First-principles data

Calculations on Ag2CoBr4 (space group #121) with r²SCAN yield an E_f of -0.63 eV atom⁻¹.
With GGA-PBEsol, we obtain for hexagonal CoNiP an E_f of -0.59 eV atom⁻¹.
With PET-OMat-S (machine-learned potential), we obtain for Rh2AgGe (space group #123) an E_f of -0.09 eV atom⁻¹.
Calculations on CuAl3As2Se2 (space group #115) with HSE yield an E_f of -0.71 eV atom⁻¹.
Calculations on Cs3RbAu2As2 (space group #6) with PBEsol+D3(BJ) yield an E_f of -0.52 eV atom⁻¹.
With DFT-LDA, we obtain for TiSi4C5 (space group #160) (remark: doubtful: it includes the strain energy of another functional's geometry) an E_f of -0.17 eV atom⁻¹.
Calculations on CsLiPdO2 (space group #12) with HSE yield an E_f of -1.15 eV atom⁻¹.
Calculations on Sc3AsS2 (space group Immm) with SevenNet-0 (machine-learned potential) yield an E_f of -1.73 eV atom⁻¹.
With vdW-DF-cx, we obtain for K2YO6Cl (space group #225) an E_f of -1.31 eV atom⁻¹.
Calculations on RhCu3 (space group #65) with GGA-PBEsol yield an E_f of 0.04 eV atom⁻¹.
Calculations on Mg3Y6Al2In (space group #71) with rev-vdW-DF2 (remark: doubtful: it includes the strain energy of another functional's geometry) yield an E_f of -0.33 eV atom⁻¹.
With r²SCAN+rVV10, we obtain for HfZrTiO6 (space group #156) (remark: doubtful: it includes the strain energy of another functional's geometry) an E_f of -3.42 eV atom⁻¹.
Calculations on Na2CuBi (space group Cmcm) with PET-MAD-S 1.6 (machine-learned potential) yield an E_f of -0.26 eV atom⁻¹.
Calculations on CsRb3Co2O4 (space group #38) with BEEF-vdW (remark: doubtful: it includes the strain energy of another functional's geometry) yield an E_f of -1.17 eV atom⁻¹.
With GGA-PBEsol, we obtain for MgTiCu4In2 (space group #123) an E_f of -0.12 eV atom⁻¹.
Calculations on Be4SO3 (space group Cm) with GGA-PBEsol yield an E_f of -2.13 eV atom⁻¹.